First-principles data

PBEsol gives tetragonal ZrNbN2 (zirconium niobium nitride) in P4/mmm (remark: doubtful: it includes the strain energy of another functional's geometry) an energy difference ΔE with respect to the P3m1 phase of -459.2 meV/atom. SevenNet-0 (machine-learned potential) gives cubic perovskite LaScO3 an energy difference ΔE with respect to the P3m1 phase of 1.69 meV/atom.